Crystal	Case	Theory	Remark	Result
YAG (Al₅O₁₂Y₃)	magnesium on the yttrium site (Mg(Y))	DD-RSH-CAM	this method missed its lab check on levels	photoluminescence linewidth at 300 K for recombination of a conduction-band electron with the defect in charge state 0 0.82 eV
stepped 4H-SiC(0001) surface with bilayer steps, H-terminated except at the reaction site	reaction NH3(g) → NH2* + H* (dissociative adsorption; NH2 goes to the Si atom and H to the C atom) at an atom of a step's edge and a top atom bonded to it (bare C and bare Si), 2.62 nm² supercell	HSE06-D3(BJ)//r²SCAN+rVV10	not checked against measurements	E_ads before reaction (negative = bound) -1.90 eV; reaction energy from separated reactants to product -3.56 eV